Simulation summary

Within r2SCAN molecular dynamics, the S primary knock-on atom (PKA) in MoS2 (2H polytype, bonded to 3 Mo, 150-atom cell at 0 K, at r2SCAN+rVV10's lattice, kicked along [-0.18 -0.82 1 0.12], 50° from pointing at a bonded neighbour, on a line that passes 0.8 Å from the Mo atom 3.9 Å ahead) (remark: not checked against measurements) is found to have an Ed (any lasting lattice damage) of 23.7 eV and an Ed (Frenkel defect, not necessarily of the primary knock-on atom) of 23.7 eV. An O atom (bonded to 3 In at 2.09 to 2.12 Å) in a-InZnO (In:Zn = 2:1) (defect-free, quenched sample 6) was studied in r2SCAN with semicore states (remark: such values missed their lab check; a learned potential made the glass), where its ¹⁷O NMR quadrupolar coupling parameter C_Q equals 4.89 MHz. Within LAK on r2SCAN geometries, an In atom (bonded to 5 O; 2.28 Å from the defect) at an O vacancy (charge +2; the missing O was bonded to 3 In and 1 Zn; nearest metals In at 2.3 Å, In at 2.3 Å, In at 2.4 Å, Zn at 2.8 Å and Zn at 3.3 Å) in In-Ga-Zn oxide (amorphous, 2:1:3 metal atomic ratio) (remark: such values missed their lab check, which had only other elements; a learned potential made the glass) is found to have a ¹¹⁵In C_Q of 289 MHz. Within r2SCAN+rVV10, a surface Ge atom (bonded to 3 Ge, and to Ge of the adsorbate; 0.4 Å below the adsorbate-free surface's top heavy atom) beside reacted GeCl4 (split into Cl2Ge (on Ge) and 2 × Cl (on Ge)) on bare Ge(100) p(2×2) surface with tilted dimers (coverage 0.78 per nm²) (remark: other products may be lower) is found to have a smallest bonded Ge–Ge distance of 2.43 Å, an upper end of the Ge–Ge bond-length range of 2.49 Å and a Ge–Ge bond length to the adsorbate of 2.55 Å.